First-principles data

H/Si(100)-(2×1) at 1 ML coverage (one H on each dimerized Si), band of the symmetric Si-O stretch of O bonded to C and Si (mixed with the Si-C stretch of CH2 bonded to C and Si; one mode per cell) at the reacting site after the step Si-H* + Si(nPr)(OMe)3 → Si-Si(nPr)(OMe)2* + MeOH, A$_{cell}$ = 1.2 nm² | rev-vdW-DF2 (remark: not checked against measurements; the product may have lower forms) | per-cell infrared absorption intensity for light polarized normal to the surface 0.0 km/mol